Calculated properties

## rocksalt germanium(II) sulfide in Fm-3m
DFT (PBE) results
ΔEf: -0.20 eV/atom
measured: GeS (Pnma): formation enthalpy -69 kJ/mol, or -0.358 eV/atom (298 K)

## cubic niobium(III) nitride
DFT (PBE) results
ΔEf: -0.96 eV/atom
measured: NbN (phase not stated): formation enthalpy -59 kcal/mol (298 K)

## SnGe₃HfSiN₈ in Pm, +1.5% [100] uniaxial strain
DFT (PBE) results
volume per atom: 13.8 Å^3/atom

## rock-salt TaC in Fm-3m
rVV10 results
electronic density of states near the Fermi level (within about 0.2 eV): 0.328 states/eV per atom
mean Fermi speed: 9.303 10⁵ m/s
VRH shear modulus G: 205.3 GPa
E_Hill: 504.8 GPa
elastic modulus C11: 684.6 GPa
elastic modulus C12: 124.5 GPa
measured: shear modulus 220 GPa (B1, 300 K), Young's modulus 560 GPa, C11 595 GPa (B1, single crystal, ultrasonics), C12 150 GPa (B1, single crystal, neutron data)

## PbSi₃Ge₄ in P3m1
PET-OMAD-S (machine-learned potential) results
remark: without LO-TO splitting
highest-frequency Γ mode without LO–TO splitting: 376 1/cm

## CaTiO3 in P4mm, on the lattice of PbTiO3
DFT (PBEsol) results
lowest optical phonon frequency at Γ (imaginary shown as negative): 132.5 1/cm
mean electronic dielectric constant ε∞: 5.154
static refractive index n(0) averaged over directions: 2.270
linear birefringence (e-ray index minus o-ray index): -0.156
measured: unstrained CaTiO3 (Pnma): electronic permittivity 6 (from n squared), refractive index 2.4 (single crystal, at 589 nm); unstrained CaTiO3 (perovskite, Pnma): size of the birefringence 0.017 (at 589 nm)

## CuNi in P-6m2
DFT (PBEsol) results
density ρ: 9.401 g cm⁻³
nearest-neighbor distance averaged over all atoms: 2.467 Å
cell parameter a: 2.467 Å
c: 4.097 Å
closest interatomic contact involving nickel: 2.467 Å

## GaAl₂YN₄ in Cmmm, under biaxial strain of +1.5% in the (010) plane
DFT (PBE) results
volume per atom: 10.7 Å^3/atom

## Pb₂Al₂La in P-3m1
SevenNet-l3i5 (machine-learned potential) results
volume per atom: 28.9 Å^3/atom

## TiK₂As₂ in Ibam
DFT (r2SCAN) results
volume per atom: 31.4 Å^3/atom

## NiPdPtFe in Pmmm, under biaxial strain of -3.6% in the (010) plane
WC results
calculated bandgap energy: 0.00 eV

## YScN₂ in P4/mmm
DFT (r2SCAN) results
remark: doubtful
electron band mass: 0.23 mₑ

## AgNb in Cmmm
DFT (PBEsol) results
electronic density of states near the Fermi level (within about 0.2 eV): 0.752 states/eV per atom
mean Fermi speed: 5.453 10⁵ m/s
VRH shear modulus G: 45.71 GPa
E_Hill: 125.0 GPa
Hill-averaged Poisson ratio: 0.367
polycrystalline longitudinal sound velocity: 4.698 km s⁻¹

## Cd2Zn2S3Se in P3m1
DFT (PBEsol) results
cell parameter a: 3.993 Å
c: 13.18 Å
density ρ: 4.846 g cm⁻³
nearest-neighbor distance averaged over all atoms: 2.418 Å
min. Se–1NN distance: 2.444 Å
distance from Se to its farthest first-shell neighbor: 2.445 Å

## ZrSSe, isolated sheet
revPBE results
electron affinity χ: 5.07 eV

## Li2MnN2 in P-3m1, +1.5% uniaxial strain along [1-100], other dimensions held
optB86b-vdW+U results
largest single-site spin moment (m_max): 3.326 μ_B

## Na10GdSn12 in I-43m
PBE+U results
cell parameter a: 11.29 Å

## B₂Al₂N₃P in Pm
HSE06@PBE results
calculated bandgap energy: 2.16 eV

## ordered Sn₀.₅Ge₀.₅Se₂, isolated sheet
DFT (PBEsol) results
nearest-neighbor distance averaged over all atoms: 2.591 Å
thickness between the outermost atoms: 3.124 Å
cell parameter a: 3.685 Å
b lattice parameter: 6.397 Å
average Se-site bond length (3 nearest neighbors): 2.631 Å

## AlInSc₂O₆ in R3
DFT-LDA results
volume per atom: 10.7 Å^3/atom

## SiIn in Fm-3m
DFT (PBEsol) results
density ρ: 5.573 g cm⁻³
nearest-neighbor distance averaged over all atoms: 2.772 Å
cell parameter a: 5.543 Å
closest interatomic contact involving indium: 2.772 Å

## PdPtSi₂ in P2₁/m, under biaxial strain of -1% in the (001) plane
DFT (PBE) results
electronic density of states near the Fermi level (within about 0.2 eV): 0.240 states/eV per atom

## cadmium thiogallate (CdGa₂S₄), +1.5% [100] uniaxial strain
PET-MAD-S 1.6 (machine-learned potential) results
total energy per atom referenced to zero strain: 0.612 meV/atom
uniaxial normal stress (compression negative): 0.605 GPa

## LaCrGe3 in P63/mmc
WC results
ΔEf: -0.51 eV/atom